- reconstructed bare monoclinic HfO2(001) with 0.9 nm⁻² of O sites then each taken by 2 F, recoil ejection of HfF from the surface, kick along the outward normal to the entire HfF group with the ligands it shares with neighbours, 6 Hf–O and 1 F–Hf surface bonds, Hf 1.42 Å beneath the top atom, cell area 1.06 nm², 0 K: r2SCAN pre-kick mean Hf-O bond length to the surface 2.17 Å, F–Hf internuclear separation for the bond holding it to the surface before the recoil is applied 2.01 Å, Hf-F bond length within the group before the kick 2.33 Å, group Bader charge q_Bader before recoil 1.88 e, Bader effective charge of the struck hafnium atom before momentum transfer 2.63 e, mean Bader charge on the bonded Hf neighbors before the kick 2.56 e